Calculated properties

HSE06 hybrid DFT predicts that Ti_Zr in monoclinic zirconium dioxide (remark: this method missed its lab check on levels) has a 300 K emission peak width (FWHM) for capture of a VBM hole by the -1 charge state of 0.68 eV.
rev-vdW-DF2 predicts that the band of the bend of OH bonded to Si (the highest in wavenumber of 4 such; one mode per cell) at the reacting site before the step O-H* + Hf(NEtMe)4 → O-Hf(NEtMe)3* + HNEtMe on amorphous SiO2 surface model (OH coverage = 4.1 nm⁻²) (1.5 nm² cell) (remark: such values missed their lab check in r2SCAN+rVV10; one small patch, and a learned potential made the glass) has a harmonic vibrational frequency of 1143 cm⁻¹.